Simulation summary

intermetallic CaAg₅Ga (I4̄m2) by PET-OMAD-S (machine-learned potential) (remark: without LO-TO splitting) → highest Γ-point phonon frequency 205 1/cm
intermetallic LaCuZnGa₂ (I4̄m2) by vdW-DF3-opt1 → heat of formation -0.5 eV atom⁻¹
HfSn₃S₆Te₂ (P3m1) by rVV10 → cell volume per atom 26 Å3/atom
BaAg2 (P6/mmm) by r²SCAN → unit-cell parameter a 4.859 Å, c-axis length 4.363 Å, ρ_calc 6.572 g/cc, mean nearest-neighbor separation 3.055 Å, mean separation ⟨d⟩ between silver and its 3 closest neighbors 2.805 Å
Cd₄ZnSeTe₄ (I4̄m2), -2.25% biaxial (001) strain at constant perpendicular cell length by r²SCAN (remark: without LO-TO splitting) → highest Γ-point phonon frequency 194 1/cm
Li2LaRhO4 (P2/m) by PBEsol → ρ_calc 5.819 g/cc, mean nearest-neighbor separation 2.060 Å, unit-cell parameter a 5.234 Å, b 3.352 Å, c-axis length 5.387 Å, conventional unit cell angle β 105.1 deg
CsKRb₂Te₂ (cesium potassium rubidium telluride) (P3̄m1) by PET-OMAD-S (machine-learned potential) → heat of formation -1.0 eV atom⁻¹
SrMgO2 (P3121) by HSE06 (remark: without LO-TO splitting) → highest Γ-point phonon frequency 656 1/cm
GaAl3N3As (P3m1) by PBEsol → cell volume per atom 13 Å3/atom
Nb₄GaSiN₂ (P6̄m2) by HSE12 → calculated energy gap 0.0 eV
Mg₂CdZn₂S₅ (magnesium cadmium zinc sulfide) (R3m) by r²SCAN → electron effective mass 0.22 m_e
La2ScCu (P4mm), on the lattice of La2ScAg by HSE06 → electronic DOS in a window of about ±0.2 eV centered on the Fermi energy 1.055 states/eV per atom, mean magnitude of the group velocity on the Fermi surface 3.232 10⁵ m/s